At the SevenNet-l3i5 (machine-learned potential) level, cubic Zn<sub>2</sub>Ta (No. 227) shows a volume of 15 Å³/atom.
At the PBE0@PBE level, monoclinic Y<sub>2</sub>O<sub>3</sub> (No. 11) shows a theoretical smallest direct gap of 5.293 eV. Experiment gives Y2O3 (Ia-3) a band gap of 5.6 eV (approximate).